DFT results

Al2O3(0001) (α phase, clean surface), surface Al atom (bonded to 3 O, and to N of the adsorbate; 0.5 Å above the adsorbate-free surface's top heavy atom) beside reacted Ta(NMe2)5 (split into C8H24N4Ta (on Al and O) and C2H6N (on Al)), coverage 0.73 per nm² | PBEsol ΔSCF on r2SCAN+rVV10 geometries (remark: its lab check passed, but had no case like this; its calibration, in a metal, may not carry over; other products may be lower) | Al 2p3/2 XPS peak position on a binding-energy scale zeroed at the adsorbate-free surface's vacuum level and calibrated with one measured line 77.25 eV
gaseous CF3Cl | PBE0-D3(BJ) | dipole moment 0.37 D | energy of the highest occupied molecular orbital -10.08 eV | calculated HOMO-LUMO separation 9.79 eV | vibrational zero-point energy 39.8 kJ mol⁻¹ | absolute entropy at 298 K (standard state) 285 J/(mol K) | harmonic wavenumber of the strongest infrared band 1232 cm⁻¹
low-density a-SiO2, one Xe atom, at one cell's bottleneck, in a ring of 8 Si and 8 O atoms, centred 2.7 Å from the nearest atom of the undisturbed glass, closest contact Xe to O 3.03 Å | transition-state theory on r2SCAN+rVV10 (remark: not checked against measurements; the glass is a bond-switching model; may hold only below about 10^4 Pa; uncertain by an order of magnitude or more; a real film may be far more permeable) | base-10 logarithm of the gas permeability of that cell in mol/(m·s·Pa) at 25 °C in the dilute limit -21.3
free-standing (011) slab of polar orthorhombic (Pca21) ZrO2 with 8 cation layers, polar axis c, with 3 × (O replaced by NH) on each face per 38 Å² cell | one-shot HSE06 on r2SCAN+rVV10 orbitals and geometries (remark: not checked against measurements) | E(parent bulk) − E(monoclinic P21/c bulk) 62.4 meV per cation
isolated neutral Ge–W atom pair, lowest electronic state found, relative to the separate atoms | scalar-relativistic r2SCAN (remark: not checked against measurements; lacks spin-orbit coupling, which matters here) | interaction energy at a separation of 1.6 Å 9.742 eV | interaction energy at a separation of 1.8 Å 1.850 eV | interaction energy at a separation of 2 Å -1.238 eV | interaction energy at a separation of 2.2 Å -2.406 eV
aluminum nitride (AlN) (No. 186), wurtzite structure, in compression along [2-1-10], other stresses relaxed | r2SCAN (remark: past the first instability in r2SCAN) | ε_trans along [0001] at ε_axial = −16% 2.2 % | ε_trans along [0001] at ε_axial = −18% 2.5 % | ε_trans along [0001] at ε_axial = −20% 2.5 % | ε_trans along [0001] at ε_axial = −22% 2.7 % | ε_trans along [0001] at ε_axial = −24% 2.8 % | ε_trans along [0001] at ε_axial = −26% 2.9 %
isolated neutral Mn–Cu atom pair, lowest electronic state found | scalar-relativistic r2SCAN | E(HOMO) at a distance of 2 Å -4.13 eV | E(HOMO) at a distance of 2.2 Å -4.21 eV
a-InGaZnO (In:Ga:Zn = 4:2:3), O atom (of those within 4 Å) whose 1s level changes most at interstitial H (charge -1) | r2SCAN ΔSCF (remark: not checked against measurements; a learned potential made the glass; without the cell's charged background, about 0.2 eV higher per unit of positive charge; some sites include a lasting rearrangement of the glass; most sites probably have a lower form) | O 1s XPS binding-energy shift from the element's mean in the defect-free film (23-site average) -0.30 eV | O 1s core-level binding energy shift relative to the O average in the defect-free film (minimum over 23 sites) -0.94 eV | maximum ΔEB(O 1s) over 23 sites, referenced to the mean for O in the defect-free film 0.58 eV
zinc indium gallium oxide (ZnInGaO4) (No. 160), antimony incorporated on the zinc sublattice, ordered model, charge +3 | PBEsol (remark: its small supercell probably lowers the symmetry) | Sb self-force constant along the softest principal axis 31.6 eV/Å² | on-site force constant of Sb along the intermediate principal axis 37.8 eV/Å² | maximum principal value of the onsite force-constant tensor Φii of the antimony atom 38.0 eV/Å²
ion-pair production in the gas phase (e + ScCl2(NCO) → ScCl(NCO)⁺ + Cl⁻ + e) | B2GP-PLYP-D3(BJ)//ωB97X-D3(BJ) (remark: not checked against measurements) | minimum energy thermochemically required for the reaction at 0 K 8.64 eV
Si(100)-(2×1), with one OH and one H on each dimer, and every OH on the same side of the row, reaction O-H* + SiH(NMe2)3 → O-SiH(NMe2)2* + HNMe2 (first ligand exchange), 1.18 nm² cell | HSE06-D3(BJ)//r2SCAN+rVV10 with a ωB97M-V cluster correction (remark: r2SCAN+rVV10 missed its lab check on barriers) | activation energy from the adsorbed state 0.38 eV | energy of the activated complex with the isolated reactants taken as zero -0.42 eV | ΔE‡_rev (adsorbed products → TS) 1.26 eV | overall barrier for reaction and desorption, taken as the largest uphill energy difference from any earlier to any later state 0.43 eV
clean Al(110) surface after uptake of 4.4 F atoms/nm², reaction 1/2 F2(g) → F(surface), 0.90 nm² cell | RPBE//r2SCAN+rVV10 (remark: r2SCAN+rVV10 missed its lab check; a rebuilt layer, which a real surface needn't reach) | ΔEr averaged over coverage from 0 to this value -4.27 eV | ΔEr averaged over the coverage interval starting at 2.2 nm⁻² and ending at this coverage -4.41 eV
SiF adlayer on the Si-terminated C49-TiSi2(021) surface (a < c < b), 1.36 nm² cell | optB88-vdW//rev-vdW-DF2 (remark: not checked against measurements; at best metastable in rev-vdW-DF2) | average formation energy ΔE_form per adsorbed species at 13.3 adsorbates/nm², with gaseous HF, SiH4 and H2 as references -1.08 eV
regular gallium-oxygen bond near the interface of amorphous Al2O3 on amorphous InGaZn4O7, 0.3 Å into the amorphous InGaZn4O7 from interface 1, total charge 0, reaction: Ga-O + H2 → Ga-H + H-O | r2SCAN+rVV10 (remark: one path at one site in one model; an end point may not be fully relaxed; the products have a lower arrangement; not checked against measurements) | EFS − E(site⁰) − E(H2, gas) 1.67 eV
Y-doped wurtzite Al0.75Sc0.25N with Y on 4.17% of cation sites, stress-free, one quasi-random Al34Sc12Y2N48 cell, lowest unconstrained path found for polarization reversal in 48 formula units | HSE06 on r2SCAN+rVV10 geometries (remark: not checked against measurements) | polarization switching barrier 67.2 meV per formula unit
gaseous Mo(CO)2(PMe3), name: dicarbonyl(trimethylphosphine)molybdenum | binary-encounter-Bethe (BEB) theory on Hartree-Fock orbitals with an ωB97M-V threshold (remark: not checked against measurements; Hartree-Fock's electronic state may differ from DFT's) | total EI cross section (50 eV) 23.7 Å² | total EI cross section (70 eV) 24.9 Å² | total EI cross section (100 eV) 24.2 Å² | total EI cross section (200 eV) 19.3 Å² | total EI cross section (500 eV) 11.4 Å² | total EI cross section (1000 eV) 6.90 Å²
gaseous Mo(Me-amd)2, name: bis(N,N'-dimethylacetamidinato)molybdenum | binary-encounter-Bethe (BEB) theory on Hartree-Fock orbitals with an ωB97M-V threshold (remark: not checked against measurements; Hartree-Fock's electronic state may differ from DFT's) | ionization rate constant Kiz for Maxwellian electrons at Te = 2 eV 1.9e-15 m³/s | ionization rate constant Kiz for Maxwellian electrons at Te = 3 eV 1e-14 m³/s | ionization rate constant Kiz for Maxwellian electrons at Te = 5 eV 5.2e-14 m³/s | ionization rate constant Kiz for Maxwellian electrons at Te = 10 eV 2.4e-13 m³/s
gaseous LaOF, name: fluorooxolanthanum | ωB97X-D3(BJ) | R_La–O 1.922 angstrom | R_La–F 2.190 angstrom | θ(F–La–O) 113 degrees
gaseous ZnCl(NSi2H6), name: chloro(disilylamido)zinc | binary-encounter-Bethe (BEB) theory on Hartree-Fock orbitals with an ωB97M-V threshold (remark: not checked against measurements) | total EI cross section (10 eV) 0.0400 Å² | total EI cross section (12 eV) 0.311 Å² | total EI cross section (15 eV) 1.90 Å² | total EI cross section (20 eV) 5.54 Å² | total EI cross section (30 eV) 10.5 Å² | total EI cross section (50 eV) 14.4 Å²
clean (010)-oriented NiSi surface (Pnma convention, b shorter than a and c), reacted Si2Cl6 (split into Cl4Si2 (on Ni and Si) and 2 × Cl (on Si)), coverage 0.89 per nm² | r2SCAN on r2SCAN+rVV10 geometries (remark: the thin slab distorts; the surface is metastable, as it has a lower form; other products may be lower) | work function of the adsorbate-covered surface 5.09 eV
elementary step CH2C(O)CCO* + O* → CHC(O)CCO* + OH* on Ir(211) | RPBE//rev-vdW-DF2 (remark: not checked against measurements) | energy of reaction with all species adsorbed separately 0.06 eV
(110) slab in vacuum with 10 cation layers cleaved from bulk rock-salt MgO (space group Fm-3m), 2×2 cell, with 3 H2O taken up on each face per 50 Å² cell | r2SCAN+rVV10 (remark: not checked against measurements; sensitive to the arrangement of H) | eff. coordination no., cation layer 7 from the higher-vacuum-level side 6.0 | eff. coordination no., cation layer 8 from the higher-vacuum-level side 6.0 | eff. coordination no., cation layer 9 from the higher-vacuum-level side 5.9 | eff. coordination no., cation layer 10 from the higher-vacuum-level side 4.9
the reaction RuO(OH)* → RuO2* + H* on Ru(10-15) | rev-vdW-DF2 | r(O···H) of the scissile bond in the transition structure 1.39 angstrom | ν‡ (magnitude of the imaginary frequency, fixed slab) 1340 cm⁻¹ | net Bader charge of the adsorbate at the transition state -0.97 e | ZPE correction to Ea,fwd -0.20 eV
a-InGaZnO (In:Ga:Zn = 1:2:1), H atom (neighbours Zn at 1.78 Å (which has 4 O), Ga at 2.19 Å (5 O); nearest O at 2.11 and 2.59 Å) with the most spin in its sphere at interstitial H (charge 0; as H on metal; nearest metals Zn at 1.8 Å, Ga at 2.2 Å, In at 3.2 Å, In at 3.3 Å and Ga at 3.3 Å) | r2SCAN (remark: a learned potential made the glass; the structure isn't a minimum in HSE06; this form is never the stable one in HSE06) | integrated s spin density within the atom's PAW sphere 0.255 electrons